First-principles data

orthorhombic Al3YLa2O9 [Cmmm], +1% biaxial strain in the (001) plane
functional: DFT-PBE
lattice parameter a: 5.401 angstrom
lattice constant b: 16.19 angstrom
c-axis lattice parameter: 3.751 angstrom
density ρ: 5.992 g/cc
⟨dNN⟩: 2.046 angstrom
distance from aluminum to the closest atom in its first coordination shell: 1.875 angstrom

Pt2GeSi [P21/m], +1.5% biaxial strain in the (010) plane
functional: SevenNet-0 (machine-learned potential)
volume: 16.3 Å³ per atom

cubic sodium orthoantimonate [P-43n], +2% biaxial strain in the (111) plane
functional: DFT (r2SCAN)
electron effective mass: 0.43 m₀

MoSSe, atomically thin sheet
functional: HSEsol
remark: doubtful
electron affinity χ: 3.69 eV

gallium(III) arsenide, +4.5% uniaxial strain along [110], other dimensions held
functional: MACE-MPA-0 (machine-learned potential)
total energy per atom referenced to zero strain: 15.37 meV per atom
σ (uniaxial, tension positive): 4.331 GPa

monoclinic AsNiSe3 [C2/m], at 4.5 GPa
functional: DFT (LDA)
volume: 18.4 Å³ per atom

AgPb3 [P63/mmc]
functional: EAM (force field)
volume: 26.7 Å³ per atom

monoclinic Li6S2HI [C2], +3% biaxial strain in the (001) plane
functional: PBEsol+D3
volume: 17.8 Å³ per atom

orthorhombic NbTaAsP [Imm2], -2.4% biaxial strain in the (100) plane
functional: DFT-PBEsol
total energy per atom referenced to zero strain: 19.77 meV per atom
half-trace of the in-plane stress tensor (compression negative): -8.081 GPa

rhombohedral hafnium monocarbide [R3m]
functional: PET-MAD-S 1.6 (machine-learned potential)
volume: 15.8 Å³ per atom

MnRh3B2C2 [P-6m2], -1.2% uniaxial strain along [0001]
functional: DFT (LDA)
volume: 9.3 Å³ per atom

trigonal Mo2SSe2Te [P3m1], +0.5% biaxial strain in the (0001) plane
functional: WC
harmonic mean of the directional hole effective masses: 0.888 m₀

rhombohedral NbMoCN [R3m], at 6 GPa
functional: MACE-MPA-0 (machine-learned potential)
volume: 10.5 Å³ per atom

monoclinic InSc2Y3N6 [P2/m], -1.5% uniaxial strain along [100]
functional: PW91
harmonic mean of the directional hole effective masses: 0.483 m₀

Ni4TiGeO8 [F-43m], +1.5% biaxial strain in the (111) plane
functional: DFT-PBEsol
volume: 10.1 Å³ per atom

monoclinic Hg2Mg2Se3Te [Pm]
functional: MACE-MPA-0 (machine-learned potential)
remark: without LO-TO splitting
highest phonon wavenumber at q = 0 (without LO–TO splitting): 237 cm^-1

Mg2ZrTiO6 [P4/mmm]
functional: DFT-PBE
ΔHf: -2.50 eV per atom

InLiO [P4/mmm]
functional: DFT-PBEsol
remark: doubtful: it includes the strain energy of another functional's geometry
ΔHf: -1.13 eV per atom

rhombohedral NiFe3Li4O8 [R-3m], -2.4% biaxial strain in the (0001) plane
functional: DFT-PBEsol
remark: doubtful
net magnetic moment μ: 0.31 Bohr magnetons per atom

hexagonal Ga3Ru6EuGe [P-6m2]
functional: PBE+U
maximum spin magnetic moment on a single atom: 6.630 μB

fluorite TiO2 [Fm-3m]
functional: DFT-PBE
lowest optical-branch frequency at the BZ center (negative for an imaginary mode): -93.51 cm^-1

vanadium disulfide, atomically thin sheet, +2.4% biaxial strain in its plane
functional: DFT-PBEsol
electron spin polarization in an energy window around EF: 2.13 %
mean in-plane stress (σxx + σyy)/2 (negative in compression): 2.485 N/m

thortveitite-type indium germanate, -2% uniaxial strain along [010]
functional: HSE06@PBE
theoretical direct gap Eg,dir: 3.810 eV
experiment: unstrained In2Ge2O7 (C2/m): band gap 4.43 eV

sodalite-type magnesia
functional: DFT (LDA)
ΔHf: -2.82 eV per atom
experiment: MgO (fcc, Fm-3m): formation enthalpy -143.84 kcal/mol (298 K)